Simulation summary

| compound | case | functional | remark | result |
|---|---|---|---|---|
| amorphous oxide of In and Ga in the atomic ratio 1:5 | Ga atom (bonded to 4 O; to 5 O without the defect; 2.56 Å from the defect) at an O vacancy (charge +2; the missing O was bonded to 3 Ga; nearest metals Ga at 2.2 Å, Ga at 2.6 Å, Ga at 2.9 Å, Ga at 3.1 Å and Ga at 3.1 Å) | HSE06 on r2SCAN geometries | such values missed their lab check; a learned potential made the glass | nuclear quadrupole coupling constant C_Q of ⁷¹Ga -20.8 MHz |
| wurtzite GaN doped with 8.33% In on the cation sites | Ga44In4N48 SQS (one configuration), (0001) film strained biaxially by +3%, homogeneous +P to -P or reverse switching through the layered hexagonal structure | LDA | the same calculation in r2SCAN+rVV10 missed its lab check; real films switch at far lower fields | theoretical intrinsic coercivity from the steepest slope of the polarization-reversal path, forward 34.3 MV/cm; intrinsic coercive field from max. dE/dP along the path, backward switching 34.3 MV/cm |